DFT results

| compound | space group | system | experiment | theory | remark | result |
|---|---|---|---|---|---|---|
| zinc monoxide | #225 | in the NiO lattice | unstrained ZnO (wurtzite, P63mc): band gap = 3.4 eV (300 K) | LDA | - | calculated Eg 1.7 eV |
| ScGaAl4N6 | #8 | - | - | PBE0 | - | calculated Eg 5.7 eV |
| CoSnS3 | #161 | nonmagnetic calculation | - | PBE | - | average DOS within approximately ±0.2 eV of the Fermi level 0.541 states/eV per atom; ΔE vs. the FM-initialized calculation 43.74 meV per Co atom |
| ordered SnS0.6Se1.4 | #156 | (0001) biaxial strain, ε = -1.5% | - | r2SCAN+D3(BJ) | - | strain energy per atom 5.277 meV atom⁻¹; ⟨σ∥⟩ (tension positive) -2.239 GPa |
| ordered Ge0.625Si0.375 | #156 | (0001) biaxial strain, ε = +1.5% | - | PET-MAD-S 1.6 (machine-learned potential) | - | strain energy per atom 5.062 meV atom⁻¹; ⟨σ∥⟩ (tension positive) 2.436 GPa |
| InGaAl2O6 | #8 | +4.5% biaxial strain in (100), no Poisson relaxation | - | HSE06@PBE | - | calculated min. direct gap 4.023 eV |
| WMoTe4 | - | sheet | - | PBE | - | IP 4.8 eV |
| KAgBr2 | P-3m1 | at 2 GPa | - | PBEsol | - | volume 26 Å³/atom |
| NiCu7 | #65 | at 12 GPa | - | PBE | - | longest Ni–X distance (X = first-shell neighbor) 2.511 angstrom; (V − V0)/V0 -6.671 % |
| ZrNi3 | #221 | - | - | r2SCAN+rVV10 | - | isotropic aggregate VP 5.670 km/s; isotropic aggregate VS 2.795 km/s; Debye temperature derived from elastic moduli 400.0 K |
| ScAlBN3 | #156 | - | - | PBE | doubtful: it includes the strain energy of another functional's geometry | formation energy -1.1 eV per atom |
| BaPbTi2O6 | #38 | - | - | PBE | without LO-TO splitting | ω_max(Γ) 654 1/cm |